crystal; case; theory; remark; result
hydroxylated monoclinic ZrO2(-111), with 4.5 bridging OH per nm²; O atom (bonded to C, and to Zr of the surface) of intact adsorbed EtCOOH, coverage 0.75 per nm²; PBEsol ΔSCF on r2SCAN+rVV10 geometries; "its lab check passed, but had no case like this; at best metastable, as a reacted form is lower; a bond of the surface opens"; "core-level O 1s binding energy (from the vacuum level of the adsorbate-free surface, calibrated to one measured line) 536.81 eV; core-level O 1s binding-energy shift (relative to the substrate's own line) 1.98 eV"
monoclinic-phase HfO2(010) capacitor with W(110) electrodes and 5.6 excess O atoms per nm²; "O atom (bonded to 1 W at 1.99 Å and 2 Hf at 2.09 to 2.14 Å; 2.2 Å from the defect's centre; 2.1 Å into the monoclinic HfO2(010) from the electrode's outer plane) at an O vacancy (1.8 Å into the monoclinic HfO2(010) from the electrode's outer plane) in a stack"; PBEsol ΔSCF on r2SCAN geometries; "atoms' shifts narrowly missed their lab check; one small model of the interface; the oxide's binding energies are probably too high"; core-level O 1s binding energy (from the Fermi level, calibrated to one measured line) 530.57 eV
hydroxylated monoclinic HfO2(-111) surface (2.3 terminal OH/nm², 2.3 bridging OH/nm²); "surface O atom (bonded to H and Hf, and to Ge of the adsorbate; 0.2 Å above the adsorbate-free surface's top heavy atom) beside intact adsorbed GeCl4, coverage = 0.76/nm2"; PBEsol ΔSCF on r2SCAN+rVV10 geometries; "its lab check passed, but had no case like this; at best metastable, as a reacted form is lower"; "core-level O 1s binding energy (from the vacuum level of the adsorbate-free surface, calibrated to one measured line) 537.27 eV; core-level O 1s binding-energy shift (relative to the substrate's own line) 1.92 eV"
TiN(111) covered by 2/3 ML O + 1/3 ML OH, both on the N sites that continue the bulk lattice; "surface O atom (bonded to 3 Ti; 0.1 Å below the adsorbate-free surface's top heavy atom) beside reacted CF2 (turned into CHF2 (with H from the slab, on O)), coverage = 1.08/nm2"; r2SCAN ΔSCF on r2SCAN+rVV10 geometries; "its lab check passed, but had no case like this; an idealized termination; other products may be lower"; core-level O 1s binding energy (from the Fermi level, calibrated to one measured line) 530.15 eV
Ir(111) with one fcc-bound O atom per four top-layer Ir atoms (2×2 periodicity); "surface O atom (bonded to H, and to Si of the adsorbate; 2.0 Å above the adsorbate-free surface's top heavy atom) beside reacted SiH3(NEt2) (split into C4H11NSi (on Ir and O), OH (with O from the slab, with no bond to the surface) and H (on Ir)), coverage = 0.98/nm2"; RPBE ΔSCF on r2SCAN+rVV10 geometries; "its lab check passed, but had no case like this; other products may be lower"; core-level O 1s binding energy (from the Fermi level, calibrated to one measured line) 531.30 eV
fluorinated ZnO(10-10) (wurtzite) with F at 11.9 per nm²; O atom (bonded to C, and to 2 Zn of the surface) of intact adsorbed acetic acid, coverage = 0.75/nm2; PBEsol ΔSCF on r2SCAN+rVV10 geometries; "its lab check passed, but had no case like this; the surface is metastable, as it has a lower form"; "core-level O 1s binding energy (from the vacuum level of the adsorbate-free surface, calibrated to one measured line) 538.68 eV; core-level O 1s binding-energy shift (relative to the substrate's own line) 1.49 eV"
clean hexagonal La2O3(0001); "surface O atom (bonded to 3 La, and to Si of the adsorbate; 0.5 Å above the adsorbate-free surface's top heavy atom) beside reacted SiH2Cl2 (split into ClH2Si (on La and O) and Cl (on La)), coverage = 0.83/nm2"; HSE06 ΔSCF on r2SCAN+rVV10 geometries; "its lab check passed, but had no case like this; other products may be lower; a little less sure, as it converged slowly"; core-level O 1s binding energy (from the vacuum level of the adsorbate-free surface, calibrated to one measured line) 535.53 eV
hydroxylated (111)-oriented slab of bixbyite In2O3 with 3.4 bridged OH groups per nm²; "surface O atom (bonded to H and In, and to Ga of the adsorbate; 0.8 Å above the adsorbate-free surface's top heavy atom) beside the adsorbed product of the step O-H* + GaEt3 → O-GaEt2* + C2H6, coverage = 0.56/nm2"; PBEsol ΔSCF on r2SCAN+rVV10 geometries; "its lab check passed, but had no case like this; the product may have lower forms"; "core-level O 1s binding energy (from the vacuum level of the adsorbate-free surface, calibrated to one measured line) 535.80 eV; core-level O 1s binding-energy shift (relative to the substrate's own line) 1.74 eV"